DFT results

When a surface Ir atom (bonded to 12 Ir; 3.4 Å below the surface's top heavy atom; one of 16 alike) of Ir(111) surface with a 1/4 ML (2×2) oxygen overlayer in fcc hollow sites is calculated with r2SCAN on r2SCAN+rVV10 geometries, the ground-state Bader charge of Ir is 0.06 e, the q_Bader(Ir) with the core hole (hole charge included) is -0.11 e and the range of initial-state Ir 4f7/2 core-level shifts among like atoms (max − min) is 0.17 eV.